crystal; symmetry; system; functional; result
RuAl2; Pnma; -; PET-OMat-S (machine-learned potential); volume per atom 14.1 Å³ per atom
Sr4MgZnSb4; Cm; +0.75% biaxial strain in the (001) plane; r2SCAN; "lattice parameter along the a axis 17.87 Å; lattice parameter b 4.755 Å; lattice parameter c 7.908 Å; theoretical density 4.585 g/cm³; mean nearest-neighbour distance 3.031 Å; minimum first-shell distance around Sb 2.799 Å"
Pt₃Pd₄; R3; -; PBEsol; B0 241 GPa
Cr₃Al₄; I4/mmm; -1.6% biaxial strain in the (001) plane; SCAN+rVV10; "mean density of states in a window of roughly ±0.2 eV centred on EF 0.326 states/eV per atom; spin polarisation of the electronic states near the Fermi level -19.10 %; maximum site-projected spin moment 2.211 Bohr magnetons"